Computed values

crystal  symmetry  system  functional  result
cubic calcium titanium trioxide  -  under 1.5 GPa pressure  PBEsol  mean electron effective mass 0.53 electron masses
Rb$_2$K$_2$Mn$_3$O$_5$  P$\bar{1}$  -  PBE+U  formation energy -1.68 eV per atom
skutterudite iridium triantimonide  -  -  SevenNet-0 (machine-learned potential)  lowest optical phonon at the zone centre (negative if imaginary) 51.33 cm⁻¹
Co$_3$Ni  P2/m  uniaxial [001] strain of +0.5%  EAM (force field)  volume 11.2 Å³ per atom
caesium germanium chloride  R3m  -  r2SCAN  mean electron effective mass 0.59 electron masses
indium sesquitelluride  -  two-dimensional structure, +0.75% equibiaxial in-plane strain  WC  density of states within about 0.2 eV of the Fermi level 0.396 states/eV per atom
TaMoSe$_2$Te$_2$  P$\bar{6}$m2  ε = +2.4% along [1$\bar{1}$00], all other strain components zero  rev-vdW-DF2  density of states within about 0.2 eV of the Fermi level 0.572 states/eV per atom; energy relative to the unstrained cell 5.465 meV/atom; uniaxial stress, positive in tension 3.107 GPa
GeSi7C8  R3m  -1% uniaxial strain along [0001]  PBE  calculated band gap 1.70 eV
LiAg$_2$  P$\bar{3}$m1  -  revPBE  density of states within about 0.2 eV of the Fermi level 0.295 states/eV per atom; mean Fermi velocity 10.98 10⁵ m/s
Fe4PbSi3  R3  -  PBEsol  density of states within about 0.2 eV of the Fermi level 0.869 states/eV per atom; spin polarisation near the Fermi level -74.57 %; largest spin moment on one atom 1.499 μB
ordered Ge$_{0.75}$Sn$_{0.25}$  P$\bar{6}$m2  -  GFN1-xTB (tight binding)  lowest optical phonon at the zone centre (negative if imaginary) 28.83 cm⁻¹
Tb$_2$Fe$_2$Zn$_3$Sb  Cmcm  -  PBE  formation energy -0.26 eV per atom
IrCo$_2$  P3m1  ε = +1% along [1$\bar{1}$00], all other strain components zero  PBE  density of states within about 0.4 eV of the Fermi level 1.169 states/eV per atom; largest spin moment on one atom 1.729 μB; energy relative to the unstrained cell 1.621 meV/atom; uniaxial stress, positive in tension 4.264 GPa
BaTeF6  Fdd2  +2% uniaxial strain along [010], other dimensions held  PBEsol  energy relative to the unstrained cell 0.606 meV/atom; uniaxial stress, positive in tension 1.247 GPa
ordered Zr$_{0.5}$Ti$_{0.5}$TaSi  Amm2  under 6 GPa pressure  r2SCAN  lattice constant a 4.429 Å; lattice constant b 3.629 Å; lattice constant c 12.16 Å; density 9.466 g/cm³; mean distance to the nearest neighbour 2.583 Å; shortest distance from Si to its first shell of neighbours 2.526 Å
Ba$_2$LaAg$_5$Se$_6$  C2/m  -  HSE06@PBE  calculated band gap 2.13 eV